With r2SCAN+rVV10, we obtain for the band of the rock of CH3 bonded to C (mixed with the rock of CH2 bonded to C and O; the highest in wavenumber of 3 such; 3 modes per cell) at the reacting site after the step O-H* + Hf(OEt)4 → O-Hf(OEt)3* + EtOH on hydroxylated α-cristobalite SiO2(101) (single silanols, 4.9 OH/nm²) (1.6 nm² supercell) (remark: such values missed their lab check in r2SCAN+rVV10; the product may have lower forms) a harmonic wavenumber (intensity-weighted mean) of 1174 cm-1 and a harmonic wavenumber with D in place of H of 966 cm-1. With RPBE at r2SCAN's lattice, we obtain for the V(O)–Si(Y) center in bixbyite yttrium(III) oxide (charge +1, C1 symmetry, local vibrational mode: the 2nd highest of 3) (remark: its lab check passed, but had no case like this) a harmonic wavenumber of 651 cm-1. With PBEsol, we obtain for the band of the bend of IrH bonded to 9 Ir (the lower in wavenumber of 2 such; one mode per cell) at the reacting site before the step Et* + H* → C2H6 (earlier: C2H6 dissociates at a bond to H) on clean Ir(111) (1.0 nm² supercell) (remark: such values missed their lab check in r2SCAN+rVV10) a harmonic wavenumber of 366 cm-1. Calculations on the band of the rock of CH3 bonded to N (mixed with the antisymmetric N-C stretch of CH3 bonded to N; the 3rd highest in wavenumber of 4 such; one mode per cell) at the reacting site after the step Hf(NMe2)4 → Hf(NMe2)3* + NMe2* on bare Ru(0001) (1.0 nm² cell) with PBEsol (remark: such values missed their lab check in r2SCAN+rVV10; the product may have lower forms) yield a harmonic wavenumber of 1005 cm-1. With PBEsol at r2SCAN's lattice, we obtain for the H(i)–Si(Al) center in θ-aluminium oxide (charge 0, C1 symmetry, local vibrational mode: the 3rd highest of 3, a bend or wag of H across its bonds to Si and Al) a harmonic wavenumber of 1251 cm-1. Calculations on Si on C's site next to interstitial N in 4H-SiC (P63mc) (4H polytype, charge +1, C1 symmetry, local vibrational mode: the 2nd highest of 5, in a phonon gap) with RPBE at r2SCAN's lattice (remark: its lab check passed, but had no case like this) yield a harmonic wavenumber of 698 cm-1. Calculations on the O(i)–Al(Ge) center in diamond-cubic germanium (at the measured lattice, charge -1, Cs symmetry, local vibrational mode: the 4th highest of 4, an asymmetric Ge-Al-Ge stretch) with r2SCAN yield a harmonic wavenumber of 390 cm-1. Calculations on the band of the symmetric N-H stretch of hydrogen-bonded NH2 bonded to Si (one mode per cell) at the reacting site after the step N-H* + Si(nPr)(OMe)3 → N-Si(nPr)(OMe)2* + MeOH on β-Si3N4(0001) with 6.0 NH2/nm² and 6.0 NH/nm² (1.5 nm² supercell) with rev-vdW-DF2 (remark: such values missed their lab check in r2SCAN+rVV10; the product may have lower forms) yield a harmonic wavenumber of 3363 cm-1. Calculations on the band of the O-H stretch of hydrogen-bonded OH bonded to two Zn (the higher in wavenumber of 2 such; one mode per cell) at the reacting site after the step O-MoO2Cl* + H2O → O-MoO2(OH)* + HCl (earlier: MoO2Cl2 binds at O-H and loses Cl as HCl) on amorphous InGaZnO4 with 6.9 OH per nm² (1.2 nm² cell) with PBEsol (remark: such values missed their lab check in r2SCAN+rVV10; one small patch, and a learned potential made the glass; the product may have lower forms) yield a harmonic wavenumber of 3574 cm-1. Calculations on Al on La's site next to a vacancy of O in hexagonal La2O3 (P-3m1) (charge 0, at a 4-fold site of O, C1 but nearly Cs symmetry, local vibrational mode: the highest of 2, mainly a stretch of O-Al) with PBEsol at r2SCAN's lattice (remark: its lab check passed, but had no case like this; may lie within the host's longitudinal optical band) yield a harmonic wavenumber of 547 cm-1. With PBEsol at r2SCAN's lattice, we obtain for the Sc(Mg)–B(Mg) center in periclase (magnesium monoxide) (charge 0, C1 symmetry, local vibrational mode: the highest of 2) (remark: its lab check passed, but had no case like this) a harmonic wavenumber of 841 cm-1. With r2SCAN, we obtain for the Si(Ga)–Si(Ga) center in zinc-blende gallium monophosphide (charge 0, Cs symmetry, local vibrational mode: the 3rd highest of 6) (remark: the structure may be metastable in r2SCAN) a harmonic wavenumber of 472 cm-1, a harmonic wavenumber (64-site cell, one k-point) of 473 cm-1 and a harmonic wavenumber (³⁰Si in place of ²⁸Si at both of the defect's Si) of 463 cm-1. Calculations on the band of the scissor of AsH2 bonded to Si (one mode per cell) at the reacting site after the step AsH3(g) → AsH2* + H* (at an adatom and the nearest rest atom (bare Si and bare Si)) on clean Si(111) surface in its 2×2 reconstruction with adatoms (1.5 nm² supercell) with r2SCAN+rVV10 (remark: the product may have lower forms) yield a harmonic wavenumber of 973 cm-1 and a harmonic wavenumber with D in place of H of 693 cm-1. With r2SCAN+rVV10, we obtain for a gain peak (mostly the symmetric C-H stretch of CH3 bonded to Si) in the infrared difference spectrum (after less before, reacting groups only, field normal to the surface, 20 cm-1 line width) of the step N-H* + SiMe3(NMe2) → N-SiMe3* + HNMe2 on GaN(10-10), with one NH2 on each top Ga and one H on each top N (1.0 nm² cell) (remark: the product may have lower forms) a harmonic wavenumber of 3002 cm-1. With r2SCAN+rVV10, we obtain for a gain peak (mostly the O-H stretch of hydrogen-bonded OH bonded to two Zr) in the infrared difference spectrum (after less before, reacting groups only, field normal to the surface, 20 cm-1 line width) of the step O-H* + HfCl4 → O-HfCl3* + HCl on hydroxylated m-ZrO2(001) surface at a bridging OH coverage of 7.5 nm⁻² (1.1 nm² supercell) (remark: such values missed their lab check in r2SCAN+rVV10; the product may have lower forms) a harmonic wavenumber of 3262 cm-1. With RPBE at r2SCAN's lattice, we obtain for the C(i) defect in wurtzite aluminium nitride (charge +1, Cs symmetry, local vibrational mode: the only one, mainly a stretch of N-C) a harmonic wavenumber of 1713 cm-1. Calculations on the V(O)–N(O) center in zircon-type hafnium(IV) silicate (charge +2, Cs symmetry, local vibrational mode: the only one, mainly a stretch of Si-N, in a phonon gap) with PBEsol at r2SCAN's lattice (remark: its lab check passed, but had no case like this) yield a harmonic wavenumber of 802 cm-1. With PBEsol, we obtain for the C(S)–C(S) center in 2H-molybdenum(IV) sulfide (P63/mmc, no. 194) (2H polytype, at the measured lattice, charge -2, D3h symmetry, local vibrational mode: the 2nd highest of 4, shared by the defect's C and C, 2-fold degenerate) a harmonic wavenumber of 685 cm-1. With r2SCAN, we obtain for the H(i)–V(Cu) center in cuprite dicopper oxide (charge 0, C3v symmetry, local vibrational mode: the 3rd highest of 5, mostly of atoms other than the defect's H, in a phonon gap) (remark: its lab check passed, but had no case like this; may depend on the cell's size and k-points) a harmonic wavenumber of 487 cm-1 and a harmonic wavenumber (D in place of the defect's H) of 480 cm-1. Calculations on the H(i)–C(As) center in zinc-blende boron monoarsenide (charge -1, C3v symmetry, local vibrational mode: the 3rd highest of 7 found about its light atoms, 2-fold degenerate) with r2SCAN (remark: further local modes may be missing) yield a harmonic wavenumber of 870 cm-1, a harmonic wavenumber (64-site cell, one k-point) of 886 cm-1 and a harmonic wavenumber (¹³C in place of ¹²C at the defect's C) of 850 cm-1. Calculations on the band of the wag of AsH2 bonded to Si (one mode per cell) at the reacting site after the step AsH3(g) → AsH2* + H* (at the two atoms of one dimer (bare Si and bare Si)) on 2×1 reconstruction of clean Si0.25Ge0.75(001) (2.5 nm² supercell) with r2SCAN+rVV10 (remark: the product may have lower forms) yield a harmonic wavenumber of 591 cm-1 and a harmonic wavenumber with D in place of H of 440 cm-1. With rev-vdW-DF2, we obtain for the band of the S-H stretch of SH bonded to Zn (mixed with the free S-H stretch of hydrogen-bonded SH2 bonded to Zn; one mode per cell) on zincblende ZnS(110) surface with one H2S adsorbed per surface Zn atom and 1/3 of the molecules dissociated to SH + H (1.2 nm² supercell) a harmonic wavenumber of 2544 cm-1. Calculations on the band of the rock of CH3 bonded to Si (mixed with the antisymmetric Si-C stretch of CH3 bonded to Si; the lower in wavenumber of 2 such; 2 modes per cell) at the reacting site after the step O-H* + SiMe3(NMe2) → O-SiMe3* + HNMe2 on hydroxylated monoclinic HfO2(-111), with 2.3 terminal OH and 2.3 bridging OH per nm² (1.3 nm² cell) with rev-vdW-DF2 (remark: such values missed their lab check in r2SCAN+rVV10; the product may have lower forms) yield a harmonic wavenumber (intensity-weighted mean) of 733 cm-1. Calculations on the H(i)–C(As) center in CuAu-I ordered InGaAs2 (P-4m2, no. 115) (In and Ga in alternate (001) planes (the real alloy is mostly random), charge 0, Cs symmetry, local vibrational mode: the 6th highest of 6) with r2SCAN (remark: the structure may be metastable in r2SCAN) yield a harmonic wavenumber of 397 cm-1, a harmonic wavenumber (D in place of the defect's H) of 383 cm-1 and a harmonic wavenumber (¹³C in place of ¹²C at the defect's C) of 384 cm-1.